When Sn$_5$SSe$_3$Te (R3m) (-0.75% [0001] uniaxial strain) is calculated with DFT (LDA), the ΔE vs. the undeformed cell is 0.200 meV per atom and the applied uniaxial stress (σ > 0 for tension) is -0.326 GPa.
We ran PET-MAD-S 1.6 (machine-learned potential) on BaCaIn2Al2Te8 (P422) (-2% biaxial strain in the (001) plane) and found that its ΔE vs. the undeformed cell is 4.745 meV per atom and its mean in-plane stress (negative in compression) is -1.101 GPa.
When ZnAl$_2$Se$_4$ (P$\bar{4}$2m) (+1.5% [110] uniaxial strain) is calculated with PBEsol+U, the ΔE vs. the undeformed cell is 1.363 meV per atom and the applied uniaxial stress (σ > 0 for tension) is 1.232 GPa.
We ran DFT-r2SCAN on scrutinyite-type SnO$_2$ (biaxial ε$_∥$ = +0.8%, (001) plane) and found that its ΔE vs. the undeformed cell is 1.542 meV per atom and its mean in-plane stress (negative in compression) is 2.575 GPa.
When Ba$_2$NF (R$\bar{3}$m) (biaxial ε$_∥$ = +1.6%, (0001) plane) is calculated with vdW-DF2, the ΔE vs. the undeformed cell is 3.231 meV per atom and the mean in-plane stress (negative in compression) is 1.436 GPa.
When AlN (F$\bar{4}$3m) (biaxial ε$_∥$ = -3%, (001) plane) is calculated with WC, the ΔE vs. the undeformed cell is 18.34 meV per atom and the mean in-plane stress (negative in compression) is -9.377 GPa.
When ordered Ge$_{0.25}$Si$_{0.75}$ (Cmcm) (biaxial ε$_∥$ = -2.25%, (001) plane) is calculated with Tersoff (force field), the ΔE vs. the undeformed cell is 13.18 meV per atom and the mean in-plane stress (negative in compression) is -4.681 GPa.
When K2ThBr6 (P-31m) (+1% uniaxial strain along [11-20]) is calculated with rVV10, the ΔE vs. the undeformed cell is 0.144 meV per atom and the applied uniaxial stress (σ > 0 for tension) is 0.121 GPa.
We ran rigid-ion Morse (force field) on anticotunnite Li$_2$O (+1.6% [100] uniaxial strain, lateral dimensions fixed) and found that its ΔE vs. the undeformed cell is 1.111 meV per atom and its applied uniaxial stress (σ > 0 for tension) is 2.791 GPa.
We ran DFT-PBEsol on YScIn$_2$N$_4$ (I$\bar{4}$m2) (+4.5% equibiaxial strain in (001), other strain components zero) and found that its ΔE vs. the undeformed cell is 52.40 meV per atom and its mean in-plane stress (negative in compression) is 12.96 GPa.
When Ba$_2$LaTaO$_6$ (R$\bar{3}$) (-3% equibiaxial strain in (0001), other strain components zero) is calculated with DFT-PBEsol, the ΔE vs. the undeformed cell is 31.53 meV per atom and the mean in-plane stress (negative in compression) is -11.44 GPa.
We ran SCAN+rVV10 on ordered Sc$_{0.5}$Al$_{0.5}$N (R$\bar{3}$m) (-1.6% [11$\bar{2}$0] uniaxial strain) and found that its ΔE vs. the undeformed cell is 3.512 meV per atom and its applied uniaxial stress (σ > 0 for tension) is -7.046 GPa.
When CdZn$_3$Se$_3$Te (P3m1) (+0.75% [11$\bar{2}$0] uniaxial strain) is calculated with WC, the ΔE vs. the undeformed cell is 0.157 meV per atom and the applied uniaxial stress (σ > 0 for tension) is 0.324 GPa.
When Cs$_2$LiAlCl$_6$ (Fm$\bar{3}$m) (biaxial ε$_∥$ = +2.25%, (111) plane) is calculated with PET-OMAD-S+D3(BJ) (machine-learned potential), the ΔE vs. the undeformed cell is 4.576 meV per atom and the mean in-plane stress (negative in compression) is 1.308 GPa.
We ran r2SCANh+SOC on NbAs$_2$ (C2/m) (biaxial ε$_∥$ = +1.5%, (001) plane) and found that its ΔE vs. the undeformed cell is 7.573 meV per atom and its mean in-plane stress (negative in compression) is 4.580 GPa.
We ran PET-MAD-S 1.6 (machine-learned potential) on ZnSnP$_2$ (P$\bar{4}$m2) (+1.6% equibiaxial strain in (001), other strain components zero) and found that its ΔE vs. the undeformed cell is 5.294 meV per atom and its mean in-plane stress (negative in compression) is 2.270 GPa.